When LiI(100) [Fm-3m] on SrCaGe(100) [Pnma] is calculated with r2SCAN+rVV10, the W_sep is 0.469 J/m², the minimum atom–atom distance between film and substrate is 2.54 Å and the dipole potential step across the interface is 0.530 eV.
We ran r2SCAN+rVV10 on R-3c Al2O3(0001) on F-43m InP(111)A, fit 2 and found that its W_sep is 1.12 J/m², its minimum atom–atom distance between film and substrate is 2.36 Å and its dipole potential step across the interface is -0.694 eV.
When LiI(110) [Fm-3m] on InP(110) [F-43m], fit 2 is calculated with r2SCAN+rVV10, the W_sep is 0.657 J/m², the minimum atom–atom distance between film and substrate is 2.57 Å and the dipole potential step across the interface is -0.405 eV.
We ran r2SCAN+rVV10 on Pm-3m LaAlO3(100) on Pna21 ZnGeN2(010) and found that its W_sep is 2.43 J/m², its minimum atom–atom distance between film and substrate is 1.84 Å and its dipole potential step across the interface is -1.43 eV.
When Fm-3m KI(110) on Fm-3m PbS(100) is calculated with r2SCAN+rVV10, the W_sep is 0.316 J/m², the minimum atom–atom distance between film and substrate is 3.20 Å and the dipole potential step across the interface is -0.399 eV.
When NaMgF3(001) [Pnma] on CaF2(110) [Fm-3m] is calculated with r2SCAN+rVV10, the W_sep is 0.773 J/m², the minimum atom–atom distance between film and substrate is 2.25 Å and the dipole potential step across the interface is 0.210 eV.
When P-3m1 La2O3(0001) on P63/mmc InGaO3(0001) is calculated with r2SCAN+rVV10, the W_sep is 1.16 J/m², the minimum atom–atom distance between film and substrate is 1.84 Å and the dipole potential step across the interface is 0.633 eV.
We ran r2SCAN+rVV10 on TaB2(10-12) [P6/mmm] on CdF2(111) [Fm-3m], fit 3 (remark: this method failed a lab check: work of separation) and found that its W_sep is 1.42 J/m².
We ran r2SCAN+rVV10 on NdCd(110) [Pm-3m] on AlN(11-20) [P6_3mc] (remark: this method failed a lab check: work of separation) and found that its W_sep is 1.66 J/m².
When LiF(100) [Fm-3m] on Cu2CdSnS4(001) [I-42m] is calculated with r2SCAN+rVV10, the W_sep is 0.310 J/m², the minimum atom–atom distance between film and substrate is 2.43 Å and the dipole potential step across the interface is -0.589 eV.
We ran r2SCAN+rVV10 on Pt(100) [Fm-3m] on NbPd3(001) [I4/mmm], fit 2 and found that its W_sep is 6.79 J/m², its minimum atom–atom distance between film and substrate is 2.72 Å and its ΔΦ (Pt relative to NbPd3) is 1.01 eV.
When SrS(100) [Fm-3m] on ZnSnAs2(110) [I-42d], fit 2 is calculated with r2SCAN+rVV10, the W_sep is 0.362 J/m², the minimum atom–atom distance between film and substrate is 2.57 Å and the dipole potential step across the interface is -1.03 eV.
When P42/mnm ZnF2(110) on F-43m GaP(110) is calculated with r2SCAN+rVV10, the W_sep is 1.00 J/m², the minimum atom–atom distance between film and substrate is 1.88 Å and the dipole potential step across the interface is 0.647 eV.
We ran r2SCAN+rVV10 on Tm2O3(110) [Ia-3] on La2O3(0001) [P-3m1] and found that its W_sep is 1.37 J/m², its minimum atom–atom distance between film and substrate is 2.12 Å and its dipole potential step across the interface is -0.529 eV.
When AlInP2(100) [P-4m2] [zincblende (110)] on InN(11-20) [P6_3mc] is calculated with r2SCAN+rVV10, the W_sep is 1.80 J/m², the minimum atom–atom distance between film and substrate is 1.81 Å and the dipole potential step across the interface is 1.03 eV.
We ran r2SCAN+rVV10 on I4/mmm SnF4(001) on F-43m GaAs(110), fit 2 and found that its W_sep is 0.181 J/m², its minimum atom–atom distance between film and substrate is 2.94 Å and its dipole potential step across the interface is 1.84 eV.